We ran r2SCAN+rVV10 on RbK3Th2Te6 (C2/m) and found that its avg. Bader charge (Rb) is 0.76 e, its avg. Bader charge (K) is 0.80 e, its avg. Bader charge (Th) is 2.06 e and its avg. Bader charge (Te) is -1.21 e. We ran r2SCAN+U on Na3WF8 (C2/c, monoclinic) and found that its m_h* at 2° from [101] is 6.4 m₀ and its b-axis hole effective mass is 19 m₀. We ran r2SCAN meta-GGA on AgZnSb (Aem2, orthorhombic) and found that its modulus of elasticity in shear is 20.7 GPa, its E-modulus is 55.6 GPa, its Poisson ratio is 0.34, its density is 7.05 g/cm3, its hydrostatic bulk modulus is 55.5 GPa and its universal anisotropy factor A_U is 4.5. When SrLa5As6 (C2/m, monoclinic) is calculated with r2SCAN+rVV10, the ε″ (interband, 0.5 eV) is 9.8, the ε″ (interband, 0.75 eV) is 6.4, the ε″ (interband, 1 eV) is 7.6, the ε″ (interband, 1.25 eV) is 7.8, the ε″ (interband, 1.5 eV) is 7.4 and the ε″ (interband, 2 eV) is 6.4. We ran r2SCAN meta-GGA on PdVS2 (R-3m, rhombohedral) and found that its nearest-neighbour Pd–S distance is 2.28 angstrom and its nearest-neighbour V–S distance is 2.34 angstrom. We ran r2SCAN meta-GGA on the 119Sn nuclear gamma resonance (NGR) spectrum of Ba4Cu3SnO9 (Pm-3n, cubic) and found that its Sn isomer shift δ (vs. CaSnO3 or SnO2) is 0.19 mm/s, its ΔE_Q(Sn) is -0.01 mm/s, its electric field gradient V_zz at Sn is 0.101 ×10²¹ V/m² and its asymmetry parameter η of the Sn EFG tensor is 0.18. When C21H30AuF6Sb (R3) is calculated with r2SCAN+rVV10, the bulk modulus B_0 is 14 GPa. When Ho5V2O12 (P-1, triclinic) is calculated with r2SCAN+U, the largest local spin moment inside an atomic sphere, neglecting 4f moments is 0.40 μB. When CsNaPtCl6 (P312, trigonal) is calculated with r2SCAN + spin-orbit coupling, the magnitude of the valence-band spin splitting is 54 meV and the energy separation of the spin-split conduction bands is 13 meV. When MgSnSi4O10 (P4/ncc) is calculated with r2SCAN meta-GGA, the electric field gradient V_zz at Si is -2.44 ×10²¹ V/m² and the asymmetry parameter η of the Si EFG tensor is 0.03. We ran HSE06 hybrid DFT on (NH4)2TiF5 (Pnma, orthorhombic) and found that its computed lowest direct bandgap is 3.35 eV. We ran r2SCAN meta-GGA on ScPd5Al2 (I4/mmm) and found that its electron occupation of the 3d subshell per scandium atom is 1.7, its E_F-referenced center of mass of the occupied Sc 3d partial DOS is -2.60 eV, its electron occupation of the 4d subshell per palladium atom is 9.3, its E_F-referenced center of mass of the occupied Pd 4d partial DOS is -3.51 eV, its electron occupation of the 3p subshell per aluminum atom is 2.2 and its E_F-referenced center of mass of the occupied Al 3p partial DOS is -4.27 eV. We ran r2SCAN meta-GGA on AgCrTiS4 (P2/m, monoclinic) and found that its modulus of elasticity in shear is 23.0 GPa, its E-modulus is 61.4 GPa, its Poisson ratio is 0.34, its density is 4.18 g/cm3, its hydrostatic bulk modulus is 60.4 GPa and its universal anisotropy factor A_U is 4.1. When Sc2PdGe2 (P4/mbm, tetragonal) is calculated with r2SCAN meta-GGA, the E_f is -0.92 eV/atom. When Ra2NiPoO6 (R-3m, rhombohedral) is calculated with HSE06 hybrid DFT, the maximum absolute local magnetic moment on Ni (atomic-sphere integration) is 1.67 μB. When TmCrB4 (Pbam, orthorhombic) is calculated with r2SCAN meta-GGA, the E_f is -0.75 eV/atom. We ran r2SCAN meta-GGA on CrRu4Ga3 (I4/mmm) and found that its ratio of absorption cross-section to particle volume for a small sphere suspended in water at wavelengths of 400 to 700 nm is 12 μm²/μm³ and its ratio of absorption cross-section to particle volume for a small sphere suspended in water at wavelengths of 700 to 1350 nm is 6.1 μm²/μm³. When MnPt5Sb (P4/mmm) is calculated with r2SCAN meta-GGA, the real part ε_1 of the complex permittivity for 633 nm light is -5.6 and the dielectric loss factor ε″ at 633 nm wavelength is 34. We ran r2SCAN meta-GGA on Sc6C2O (C2/m, monoclinic) and found that its real part ε_1 of the complex permittivity for 633 nm light is -0.50 and its dielectric loss factor ε″ at 633 nm wavelength is 10. We ran r2SCAN meta-GGA on LaMgNi2 (P63/mmc) and found that its unscreened Drude plasma energy is 3.35 eV, its minimum Drude plasma frequency over polarization directions is 2.96 eV, its energy of the lowest-lying plasmon is 11.29 eV, its localized surface plasmon resonance quality factor −ε_1/ε_2 at 633 nm is 0.16, its fraction of incident sunlight absorbed by an opaque specimen is 41 % and its luminous transmittance of a 10 nm thick film is 26 %. When BaPdAu2 (R-3m) is calculated with r2SCAN meta-GGA, the total DOS at the Fermi energy calculated with SOC is 0.53 per eV per atom. When BaAg2SiTe4 (I222, orthorhombic) is calculated with r2SCAN+rVV10, the avg. Bader charge (Ag) is 0.14 e, the avg. Bader charge (Ba) is 1.44 e, the avg. Bader charge (Si) is 0.91 e and the avg. Bader charge (Te) is -0.66 e. We ran r2SCAN meta-GGA on PtSe (P42/m, tetragonal) and found that its bulk modulus B_0 is 132 GPa. We ran r2SCAN meta-GGA on CrFeRh (I4mm, tetragonal) and found that its elastic stiffness C11 is 206 GPa, its elastic stiffness C12 is 163 GPa, its elastic stiffness C13 is 112 GPa, its elastic stiffness C33 is 261 GPa, its elastic stiffness C44 is 104 GPa and its elastic stiffness C66 is 123 GPa. When CsAuBi2 (P2/m) is calculated with r2SCAN+rVV10, the volume per atom is 37.1 A^3/atom. We ran r2SCAN meta-GGA on Zr2TlC (P63/mmc) and found that its avg. Bader charge (Zr) is 1.63 e, its avg. Bader charge (Tl) is -1.00 e and its avg. Bader charge (C) is -2.26 e. When Ti3Pt2Ga3 (P-62m, hexagonal) is calculated with r2SCAN meta-GGA, the CIELAB lightness L* is 79, the CIE 1976 a* coordinate is 0.00, the b* coordinate in CIELAB colour space is 6 and the chroma C* is 6. When Y4Ge2C (Cmce, orthorhombic) is calculated with r2SCAN meta-GGA, the R(450 nm) is 38 %, the R(550 nm) is 43 %, the R(633 nm) is 42 % and the R(650 nm) is 42 %. We ran r2SCAN meta-GGA on Pd5Sb (Cmmm, orthorhombic) and found that its total DOS at the Fermi energy calculated with SOC is 0.54 per eV per atom. We ran r2SCAN meta-GGA on Nb4AuC3 (P63/mmc, hexagonal) and found that its volume per atom is 13.1 A^3/atom. We ran r2SCAN meta-GGA on Cs3AgF7 (P4/mbm, tetragonal) and found that its Curie temperature is 0.97 K, its T_MF is 1.2 K, its paramagnetic Curie temperature θ_p is 1.2 K and its energy width of the spin-wave spectrum is 1.5 meV. When Eu4OI6 (P63mc, hexagonal) is calculated with r2SCAN+rVV10 shifted to the HSE06 gap, the n(E ⊥ c) at 589 nm is 2.14 and the refractive index n_c at 589 nm is 2.16.